* Na4Co7O16 (P21): PET-OMat-S (machine-learned potential) bulk modulus K 94 GPa
* BaSrSnO4 (No. 63): MACE-MPA-0 (machine-learned potential) bulk modulus K 102 GPa
* ScIrCoGe (No. 216), on the lattice of ScIrCoSn: PET-OMat-S (machine-learned potential) bulk modulus K 120 GPa
* CsAgO (No. 139), on the lattice of CsAuO: r2SCAN meta-GGA bulk modulus K 25 GPa